formula	case	theory	result
gas-phase reaction C6H5NH2 + SiCl(OSiH3)3 → HCl + Si(OSiH3)3(NHC6H5)	second reactant: a molecular model of a chloride; surface modeled: silica	ωB97X-D3(BJ)	reaction entropy at 298 K and 1 bar -55.3 J/(mol K); zero-point contribution to the reaction enthalpy -9.7 kJ/mol
isolated neutral Sc–Nb atom pair	lowest electronic state found, spin-unrestricted	scalar-relativistic r2SCAN	expectation value of S² (0.25 Å apart) 2.45; expectation value of S² (0.3 Å apart) 6.01; expectation value of S² (0.35 Å apart) 6.01; expectation value of S² (0.4 Å apart) 6.01; expectation value of S² (0.45 Å apart) 2.01; expectation value of S² (0.5 Å apart) 0.00